Cu₂GaS₄Sc (space group I4̄) was studied in MACE-MPA-0 (machine-learned potential), where its bulk modulus equals 68 GPa.
Nb5Ir (space group C2/m) was studied in PET-MAD-S 1.6 (machine-learned potential), where its bulk modulus equals 147 GPa.